DFT results

Within DFT (r2SCAN), the pseudobrookite TiSc2O5(001) surface (5.0 Å film) is found to have an electron affinity (EA) of 1.57 eV. Within rev-vdW-DF2, the GaRb4I5(100) surface (#79) (22.5 Å film) is found to have an electron affinity (EA) of 2.02 eV. the ordered CdS0.75Te0.25(11-20) surface (#160) (10.6 Å film) was studied in DFT (PBEsol), where its electron affinity (EA) equals 4.32 eV. A two-dimensional crystal of CdV2Cl6 (#12) (2 layers) was studied in rVV10 (remark: not the ground state), where its electron affinity (EA) equals 4.03 eV. Within HSEsol, the (010) surface of Hg2Zn3Te5 (Cm) (6.6 Å film) is found to have an electron affinity (EA) of 3.65 eV. the OsCsNO3(010) surface (#62) (7.3 Å film) was studied in DFT (PBEsol), where its electron affinity (EA) equals 3.95 eV. the ordered Ga0.5Al0.5P(11-20) surface (#166) (3.8 Å film) was studied in DFT-LDA, where its electron affinity (EA) equals 4.60 eV. Within DFT (r2SCAN), the ordered Mg0.25Hg0.5Zn0.25Te(11-20) surface (#160) (9.0 Å film) is found to have an electron affinity (EA) of 3.92 eV. Within hybrid DFT (HSE06), the AlWO4(110) surface (#12) (4.8 Å film) is found to have an electron affinity (EA) of 3.49 eV. Within DFT (r2SCAN), the (110) surface of SrSnS2 (Pmn21) (11.7 Å film) is found to have an electron affinity (EA) of 2.44 eV. Within DFT (PBEsol), the ordered GeS0.2Se0.6Te0.2(11-20) surface (#160) (4.0 Å film) is found to have an electron affinity (EA) of 4.00 eV. the PbCs2SbH(010) surface (#11) (9.3 Å film) was studied in rMS-RPBEl, where its electron affinity (EA) equals 2.22 eV.